Simulation summary

## NbWSSe3 [P3m1]
PBE+D3(BJ) results
formation energy: -0.78 eV/atom

## Pt2Mo-type VNi₂(001) surface, 15.0 Å thin film
r2SCAN meta-GGA results
work function: 4.94 eV